formula & symmetry & system & functional & remark & result \\
\hline
ZrTi3Si4 & P21/m & uniaxially strained by +2.25% along [010] & GGA-PBEsol & doubtful: the average over energy may be far from the value at the Fermi level itself, and can even change the other way & DOS near EF (about ±0.4 eV) 0.385 states/eV per atom \\
ZrTa2C3 & P-3m1 & biaxially strained by +1.2% in the (0001) plane & r2SCAN meta-GGA & - & DOS near EF (about ±0.4 eV) 0.266 states/eV per atom; E(ε) − E(0) 5.888 meV per atom; ⟨σ∥⟩ (tension positive) 6.837 GPa \\
Cu2STe & Cm & - & GGA-PBEsol & - & DOS near EF (about ±0.4 eV) 0.721 states/eV per atom \\
NbMoSn2S8 & Pmm2 & biaxially strained by +2.25% in the (010) plane & optB88-vdW & - & DOS near EF (about ±0.4 eV) 0.444 states/eV per atom \\
Sn3Si3C4Ge2 & Cm & - & GGA-PBEsol & - & DOS near EF (about ±0.4 eV) 0.135 states/eV per atom \\
RuNiSi4 & R-3m & - & GGA-PBE & - & DOS near EF (about ±0.4 eV) 0.332 states/eV per atom \\
Bi3Sb3Se4S2 & P3m1 & under 4.5 GPa & PBEsol+D3(BJ) & - & DOS near EF (about ±0.4 eV) 0.160 states/eV per atom \\
Cr2CN & R-3m & spins ferromagnetic & DFT-LDA & - & DOS near EF (about ±0.4 eV) 0.799 states/eV per atom; DOS spin polarization near EF 40.62 %; largest atomic spin magnetic moment 1.548 μ_B \\
Ta5Pt3Si8 & Pm & - & rev-vdW-DF2 & - & DOS near EF (about ±0.4 eV) 0.397 states/eV per atom \\
PTaO4 & Cmcm & fixed PVO4 cell & GGA-PBE & - & DOS near EF (about ±0.4 eV) 0.525 states/eV per atom \\
Nb6SiC2N3 & Amm2 & +1.6% uniaxial strain along [001] & GGA-PBE & - & DOS near EF (about ±0.4 eV) 0.518 states/eV per atom; E(ε) − E(0) 2.150 meV per atom; uniaxial stress σ (positive in tension) 3.615 GPa \\
W3Hf5Si6Ge2 & Pmm2 & uniaxially strained by +2.4% along [010] & GGA-PBE & - & DOS near EF (about ±0.4 eV) 0.416 states/eV per atom \\
Mo9PtNiCu & P4mm & - & r2SCAN meta-GGA & - & DOS near EF (about ±0.4 eV) 0.706 states/eV per atom \\
GaAlBSb3 & Cm & - & r2SCAN meta-GGA & - & DOS near EF (about ±0.4 eV) 0.283 states/eV per atom \\
Ni11Ge2Se4 & P4mm & biaxially strained by -2.4% in the (001) plane & rev-vdW-DF2 & - & DOS near EF (about ±0.4 eV) 0.660 states/eV per atom; E(ε) − E(0) 10.11 meV per atom; ⟨σ∥⟩ (tension positive) -5.076 GPa \\
HfTi5N6 & P-1 & biaxially strained by -2.4% in the (100) plane & r2SCAN meta-GGA & - & DOS near EF (about ±0.4 eV) 0.375 states/eV per atom; E(ε) − E(0) 25.75 meV per atom; ⟨σ∥⟩ (tension positive) -18.78 GPa \\
NbW & Pm-3m & - & GGA-PBEsol & - & DOS near EF (about ±0.4 eV) 0.678 states/eV per atom \\
Na2LiNi3O6 & P-1 & biaxially strained by -3% in the (010) plane & GGA-PBE & - & DOS near EF (about ±0.4 eV) 0.320 states/eV per atom; DOS spin polarization near EF 93.85 %; largest atomic spin magnetic moment 0.838 μ_B \\
Ti2SSe3 & P3m1 & fixed Mo2SSe3 cell & rev-vdW-DF2 & - & DOS near EF (about ±0.4 eV) 0.468 states/eV per atom \\
PtAs2 & P-3m1 & - & DFT-LDA & - & DOS near EF (about ±0.4 eV) 0.462 states/eV per atom \\
V6O7F5 & Amm2 & Amm2-type order, 43% pairs of dissimilar atoms & WC & - & DOS near EF (about ±0.4 eV) 0.443 states/eV per atom; DOS spin polarization near EF 91.75 %; largest atomic spin magnetic moment 1.583 μ_B \\
WTe2 & Pa-3 & - & r2SCAN meta-GGA & - & DOS near EF (about ±0.4 eV) 1.211 states/eV per atom \\
WV3SeTe7 & Pm & biaxially strained by -0.5% in the (001) plane & r2SCAN+rVV10 & - & DOS near EF (about ±0.4 eV) 0.609 states/eV per atom; E(ε) − E(0) 0.520 meV per atom; ⟨σ∥⟩ (tension positive) -0.701 GPa \\
CaCo6Ge3Si3 & P-6m2 & at 3 GPa & GGA-PBE & - & DOS near EF (about ±0.4 eV) 0.609 states/eV per atom \\
Nb2CN & Pm & biaxially strained by -2% in the (100) plane & r2SCAN meta-GGA & - & DOS near EF (about ±0.4 eV) 0.351 states/eV per atom; E(ε) − E(0) 16.10 meV per atom; ⟨σ∥⟩ (tension positive) -11.94 GPa \\
Sn2Si6C5Ge3 & P3m1 & - & rev-vdW-DF2 & - & DOS near EF (about ±0.4 eV) 0.170 states/eV per atom \\
HfZrTiN3 & C2/m & - & r2SCAN meta-GGA & - & DOS near EF (about ±0.4 eV) 0.303 states/eV per atom \\
TaMo3S4Se4 & P3m1 & biaxially strained by -2% in the (0001) plane & rev-vdW-DF2 & - & DOS near EF (about ±0.4 eV) 0.235 states/eV per atom; E(ε) − E(0) 12.26 meV per atom; ⟨σ∥⟩ (tension positive) -4.885 GPa \\
VNbC2 & Imma & - & GGA-PBE & - & DOS near EF (about ±0.4 eV) 0.484 states/eV per atom \\
ZrSn2PtTe8 & C2/m & - & rSCAN & - & DOS near EF (about ±0.4 eV) 0.426 states/eV per atom \\
NbMnB4 & Pmmm & - & r2SCAN meta-GGA & - & DOS near EF (about ±0.4 eV) 0.332 states/eV per atom; largest atomic spin magnetic moment 3.059 μ_B \\
HfTi3Si8 & C222 & - & WC & - & DOS near EF (about ±0.4 eV) 0.334 states/eV per atom \\